Computed values

rutile GeO2 (P42/mnm), Zn on Ge's site, charge -1, spin 1/2, about D2h symmetry, nucleus: Ge with 6 O at 1.84 to 1.93 Å, 2.87 Å from the atom with the most spin, mean of 2 alike
functional: r2SCAN on HSE06 geometries
remark: the isotropic part lacks core polarization
a_iso(⁷³Ge): 10.4 MHz
⁷³Ge axial hyperfine parameter b (defined by A∥ = a + 2b): -0.13 MHz

diamond-cubic Ge (Fd-3m), Co on Ge's site, at the measured lattice, charge -1, spin 1, about C3v symmetry, nucleus: Ge with 4 Ge at 2.45 to 2.47 Å, 3.97 Å from the atom with the most spin, mean of 3 alike
functional: DD-PBE0 on HSE06 geometries
remark: a mean over unlike nuclei or directions; sensitive to the k-mesh; the isotropic part lacks core polarization
a_iso(⁷³Ge): -4.51 MHz
⁷³Ge axial hyperfine parameter b (defined by A∥ = a + 2b): 0.28 MHz

zinc-blende SiGe (F-43m), Sn on Ge's site next to a vacancy of Si, an ordered alloy, charge -1, spin 1/2, about Cs symmetry, nucleus: Ge with 3 Si at 2.39 to 2.45 Å and 1 Sn at 3.02 Å, with the most spin, mean of 2 alike
functional: DD-PBE0 on HSE06 geometries
remark: sensitive to the k-mesh; the isotropic part lacks core polarization
a_iso(⁷³Ge): -70.8 MHz
⁷³Ge axial hyperfine parameter b (defined by A∥ = a + 2b): -7.52 MHz

wurtzite AlN, Ge_{Al}–O_{N} pair, charge +1, spin 1/2, about Cs symmetry, nucleus: Ge with 3 N at 1.89 to 1.90 Å, part of the defect and with the most spin
functional: r2SCAN on HSE06 geometries
remark: this charge is never the stable one; the isotropic part lacks core polarization
a_iso(⁷³Ge): -562 MHz
⁷³Ge axial hyperfine parameter b (defined by A∥ = a + 2b): -21.3 MHz